Computed values

Stillinger-Weber (force field) run on ordered Zn₀.₇₅Hg₀.₂₅S (space group P4̄3m, No. 215) finished: energy of mixing from ZnS and HgS in the F-43m structure = 9.134 meV/atom